Simulation summary

compound, space group, system, method, remark, energy of formation [eV]
Sr4PbSe5 (strontium lead selenide), "I4/m, no. 87", "neutral Sr monovacancy, 30-atom cell, from the pure elements", r²SCAN+SOC, -, 6.80
LaPdAgSn2, P4/nmm, "neutral Sn vacancy (4-fold site), 30-atom cell, from the pure elements", PET-OMat-S (machine-learned potential), -, 1.80
Ca2Pd4InSb3 (calcium palladium indium antimonide), "P-4m2, no. 115", "neutral In antisite on the Sb site (4-fold site), 30-atom cell, from the pure elements", HSE06 hybrid DFT, doubtful: it includes the strain energy of another functional's geometry, 0.05
Cd6SnO8, Fm-3m, "neutral H interstitial, 30-atom cell, from the pure elements", MS2, doubtful: it includes the strain energy of another functional's geometry, 0.20